First-principles data

DFT-HSE06 gives SrAl2TiO6 in R32 a theoretical smallest direct gap of 3.266 eV. GFN1-xTB (tight binding) gives ordered Ge0.375Si0.625 in Cm, no. 8 (at 2 gigapascals) a theoretical smallest direct gap of 0.185 eV. HSE06@PBE predicts that ordered Cd0.5Mg0.5Te in P3m1, no. 156 (+1.6% (0001) biaxial strain, out-of-plane dimension fixed) has a theoretical smallest direct gap of 1.997 eV. HSE06@PBE predicts that BaSrHfZrO6 in Pmmm, no. 47 has a theoretical smallest direct gap of 5.346 eV. DFT-PBEsol gives a two-dimensional structure of Bi2Se3 a theoretical smallest direct gap of 1.211 eV. WC gives Cu2In2S3Se in C2, no. 5 (remark: doubtful: the gap is so narrow that the bands may be crossed or inverted) a theoretical smallest direct gap of 0.020 eV. In experiments on CuInS1.5Se0.5 (alloy, I-42d), the band gap is 1.3 eV (film, spray pyrolysis). HSE06+D3(BJ)-ATM gives NaCa2LaTi4O12 in P-42m, no. 111 (+1.6% (100) biaxial strain, out-of-plane dimension fixed) a theoretical smallest direct gap of 3.265 eV. DFT-PBEsol gives SnSi2O6 in C2, no. 5 ((100) plane strained biaxially by +1.2%) a theoretical smallest direct gap of 3.478 eV. WC gives cubic CaZrO3 in Pm-3m a theoretical smallest direct gap of 3.535 eV. PBE0 gives PbHgSeTe in Pmm2, no. 25 (remark: doubtful: the step to a band edge, which was taken from another method's bands, may not hold here) a theoretical smallest direct gap of 2.123 eV. DFT-PBEsol gives HfNiPb in F-43m a theoretical smallest direct gap of 1.175 eV. r2SCAN+D3(BJ) predicts that WMoS3Se in Cm (+1.5% biaxial strain in the (100) plane) has a theoretical smallest direct gap of 1.558 eV. HSE06@PBE gives Rb2TeO3 in C2/m, no. 12 a theoretical smallest direct gap of 4.988 eV. HSE06@PBE predicts that ordered Ga0.5Al0.5N in Pmc21, no. 26 has a theoretical smallest direct gap of 4.360 eV. GW (G0W0@PBE) predicts that GaN has a theoretical smallest direct gap of 3.124 eV. Experimentally, it has a band gap of 3.45 eV (wurtzite, 298 K). HSE06@PBE gives ordered WS1.25Se0.75 in Pm, no. 6 a theoretical smallest direct gap of 1.610 eV.